{"formula": "YSc4InN6", "sg": "P3m1", "xc": "HSE06", "calculated E_gap [eV]": 1.38}
{"formula": "CrPt12Sn3", "sg": "P4/mmm", "xc": "PBEsol+DMFT", "calculated E_gap [eV]": 0.00}
{"formula": "HfZrTiVS8", "sg": "P2/m, No. 10", "case": "cell parameters taken from HfZrTiSnS8", "xc": "PBEsol+DMFT", "calculated E_gap [eV]": 0.00}
{"formula": "Pb5Ge3O8", "sg": "I4mm", "xc": "DD-r2SCANH", "calculated E_gap [eV]": 1.92}
{"formula": "BaZrO3", "sg": "I4/mcm", "xc": "HSE06", "calculated E_gap [eV]": 4.81, "measured": "BaZrO3 (cubic perovskite, Pm-3m): band gap 5.3 eV"}
{"formula": "TaSn2S3Se3", "sg": "P3m1, No. 156", "xc": "HSE06+D3(BJ)", "calculated E_gap [eV]": 0.00}
{"formula": "BaCuBiS3", "sg": "P21/m", "xc": "N12-SX", "calculated E_gap [eV]": 1.89}
{"formula": "MgNbFeAl", "sg": "F-43m, No. 216", "case": "cell parameters taken from MgNbRuAl", "xc": "LDA", "calculated E_gap [eV]": 0.56}
{"formula": "Fe5In2Si", "sg": "Fmmm, No. 69", "xc": "HSE06", "remark": "not the ground state", "calculated E_gap [eV]": 0.00}
{"formula": "AlGaB4", "sg": "Immm, No. 71", "xc": "HSE06", "calculated E_gap [eV]": 0.00}
{"formula": "W5Al2C3", "sg": "R-3m, No. 166", "case": "-4.5% biaxial strain parallel to (11-20), zero out-of-plane strain", "xc": "PBEsol", "calculated E_gap [eV]": 0.00}
{"formula": "Cd3HgS2Te2", "sg": "Pmm2", "xc": "r2SCAN", "calculated E_gap [eV]": 0.54}
{"formula": "ε-Ag3Sn", "case": "-2% biaxial strain parallel to (100)", "xc": "r2SCAN", "calculated E_gap [eV]": 0.00, "measured": "unstrained Ag3Sn (Pmmn): band gap 0 eV (a metal, no gap)"}
{"formula": "CH3N3O2Se", "sg": "P-1", "case": "at 2 GPa", "xc": "LDA", "calculated E_gap [eV]": 3.36}
{"formula": "Pb4CdS2Se3", "sg": "R3m, No. 160", "case": "at 4 GPa", "xc": "PBEsol", "calculated E_gap [eV]": 0.17}
{"formula": "In7P4As3", "sg": "R3m, No. 160", "xc": "r2SCAN", "calculated E_gap [eV]": 0.44}